DFT results

hexagonal rubidium hexafluoromanganate(IV), spins ferromagnetic by WC => highest spin moment of any atom 2.677 μ_B
LaSc$_{3}$O$_{6}$ [Imm2], -1% biaxial strain in the (010) plane by GGA-PBEsol => hole effective mass (harmonic mean over directions) 1.038 mₑ, energy relative to the unstrained structure 2.764 meV atom⁻¹, mean in-plane stress (negative in compression) -3.383 GPa
RhAu$_{8}$ [I4/mmm] by PET-OMat-S (machine-learned potential) => bulk modulus 145 GPa
AlB2-type hafnium diboride by r²SCAN (remark: without LO-TO splitting) => highest-frequency Γ mode without LO–TO splitting 816 1/cm